Simulation summary

- BiI₁₀O₃₀PrRb₄ in C2, no. 5: r2SCAN meta-GGA ΔHf -0.88 eV/atom
- CeCuNi in C2/m, no. 12: r2SCAN meta-GGA ΔHf -0.22 eV/atom